First-principles data

When CdMg3Te4 (#8) is calculated with PET-OMat-S (machine-learned potential), the softest optical mode frequency at q = 0 (negative if unstable) is 34.45 cm⁻¹.
We ran GFN1-xTB (tight binding) on hcp Sn (at 3 GPa) and found that its softest optical mode frequency at q = 0 (negative if unstable) is 92.98 cm⁻¹.
We ran PET-OMat-S (machine-learned potential) on a two-dimensional crystal of SnSe2 (on the lattice of ZrSe2) and found that its softest optical mode frequency at q = 0 (negative if unstable) is 105.8 cm⁻¹.
We ran MACE-MPA-0 (machine-learned potential) on Ba6CN2Te (P-6m2) and found that its softest optical mode frequency at q = 0 (negative if unstable) is -203.2 cm⁻¹.
When GeSi7 (#38) (at 4.5 GPa) is calculated with GFN1-xTB (tight binding), the softest optical mode frequency at q = 0 (negative if unstable) is 68.01 cm⁻¹.
We ran PET-MAD-S 1.6 (machine-learned potential) on In3GaP3Bi (Pmm2) and found that its softest optical mode frequency at q = 0 (negative if unstable) is 41.55 cm⁻¹.
We ran SevenNet-0 (machine-learned potential) on Pb2TiTaO6 (#123) and found that its softest optical mode frequency at q = 0 (negative if unstable) is -41.03 cm⁻¹.
We ran MACE-MPA-0 (machine-learned potential) on marcasite-type FeP2 (#58) (+3% biaxial strain in the (001) plane) and found that its softest optical mode frequency at q = 0 (negative if unstable) is 192.8 cm⁻¹.